Simulation summary

crystal, symmetry, system, theory, remark, result
Cu4Y3Si4, "Immm, No. 71", "r2SCAN-relaxed structure, a < b < c", DFT (r2SCAN), -, "a-axis ρ₀λ figure of merit in the constant-mean-free-path approximation 21.6 ×10⁻¹⁶ Ω m²; product of bulk resistivity and electron mean free path for current along b, with constant mean free path 30.1 ×10⁻¹⁶ Ω m²; ρ₀λ product along c (constant mean free path approximation) 49.9 ×10⁻¹⁶ Ω m²; ρ0λ from the directionally averaged conductivity in the constant-mean-free-path approximation 30.1 ×10⁻¹⁶ Ω m²"
a free-standing (101) film of 6 cation layers cut from tetragonal (P42/nmc) HfO2, -, "indexed on a 3.6 × 3.6 × 5.2 Å cell, with 2 H2O taken up on each face per 45 Å² cell", r²SCAN on r²SCAN+rVV10 geometries, not checked against measurements; sensitive to the arrangement of H, magnitude of the vacuum-level offset between the two faces 0.08 eV
Al(C2H5)2Cp adsorbed on Al/Co-terminated CoAl(110), -, -, rev-vdW-DF2, this method missed its lab check on binding energies, harmonic free energy of adsorption at 10 Pa and 200 °C -1.47 eV; harmonic free energy of adsorption at 10 Pa and 300 °C -1.13 eV; harmonic free energy of adsorption at 10 Pa and 400 °C -0.79 eV
IrO2/Ir(211) adsorption system, -, -, rev-vdW-DF2, this method missed its lab check, "chemisorption or physisorption energy (negative if bound) -5.39 eV; formation energy, ΔE_form, using solid Ir, H2O gas and H2 gas as references 0.90 eV"